DFT results

RbYOSe (Pmm2) by DFT (LDA) => theoretical band gap 0.45 eV
MgZn2Te3 (Pmm2) by HSE06@PBE => theoretical band gap 2.15 eV
Mg3CTe (Pm-3m) by GW (G₀W₀@PBE) => theoretical band gap 1.21 eV
zirconium digermanide (Fddd), at the lattice parameters of TiGe2 by DFT-PBEsol => theoretical band gap 0.00 eV; vs experimental value: unstrained ZrGe2 (oC12 (ZrSi2), Cmcm): band gap = 0 eV (a metal, no gap)
W2PtReS8 (P3m1) by DFT (LDA) => theoretical band gap 0.00 eV
aluminum orthoniobate (Cmmm), uniaxial [001] strain of +3%, laterally clamped by GW (G₀W₀@PBE) => theoretical band gap 3.12 eV
cassiterite (tin(IV) oxide), under biaxial strain of +1% in the (001) plane by LDA (VWN) => theoretical band gap 0.42 eV; vs experimental value: unstrained SnO2 (tetragonal, P42/mnm): band gap = 3.6 eV
Pb2Sn2S3Se (Pm), +4.5% shear, axes [010] and [100] by DFT-PBE => theoretical band gap 0.26 eV